Simulation summary

| Formula | Space group | Method | Result |
|---|---|---|---|
| tetragonal ZrFeRh4Zn2 | P4/mmm | r2SCAN | Vzz at the Zr nucleus 0.52 ×10²¹ V/m²; Zr quadrupolar asymmetry parameter ηQ 0.00; Zr quadrupolar coupling magnitude 2.23 MHz; highest Zr NQR frequency 0.668 MHz; Vzz at the Fe nucleus -0.08 ×10²¹ V/m²; Fe quadrupolar asymmetry parameter ηQ 0.00 |
| CsTlTe | C2/m | r2SCAN+rVV10 shifted to the HSE06 gap | refractive index at 37° from [001] at a wavelength of 589 nm 2.80; refractive index along the b axis at 589 nm 3.12; refractive index at 589 nm for light polarized at 20° to a 3.23 |
| cubic Ba4CeV3O12 | Im-3m | r2SCAN + spin-orbit coupling | local orbital moment on Ce for spin quantisation along the a axis -0.034 μ_B; local orbital moment on V for spin quantisation along the a axis -0.023 μ_B |
| monoclinic Ba2SrSn2As4 | C2/m | r2SCAN+rVV10 | Vzz at the Ba nucleus 4.93 ×10²¹ V/m²; Ba quadrupolar asymmetry parameter ηQ 0.40; Ba quadrupolar coupling magnitude 28.1 MHz; highest Ba NQR frequency 14.4 MHz; Vzz at the Sr nucleus -1.89 ×10²¹ V/m²; Sr quadrupolar asymmetry parameter ηQ 0.53 |